Calculated properties

| compound | space group | system | functional | cell volume per atom [Å³/atom] |
|---|---|---|---|---|
| trigonal Cd3S2Te | P3m1, no. 156 | -3% biaxial strain in the (0001) plane | Stillinger-Weber (force field) | 26.5 |
| triclinic Sn4SiGe3N8 | P1, no. 1 | - | DFT-PBE | 16.8 |